First-principles data

At the HSE06 level, Ni3PdIn8 [Pm-3m] shows a bulk modulus of 89 GPa.
At the r²SCAN level, Mg3BN3 [P4/mmm] (at 8 GPa) (remark: without LO-TO splitting) shows a highest zone-center phonon of 1821 cm-1.